Ta5NbC4 (C2/m), dilute Sc solute by r2SCAN => heat of solution of Sc -1.05 eV, heat of solution of Sc at saturation 0.25 eV, change of volume by one atom of Sc 1.5 Å³
orthorhombic FeAlSi2 (Cmcm), dilute Sc dopant by r2SCAN => heat of solution of Sc -1.15 eV, heat of solution of Sc at saturation 0.67 eV, change of volume by one atom of Sc 4.7 Å³
rhombohedral Zr3N2 (R-3c), dilute Sc dopant by r2SCAN => heat of solution of Sc 0.00 eV, heat of solution of Sc at saturation 0.84 eV, change of volume by one atom of Sc -1.0 Å³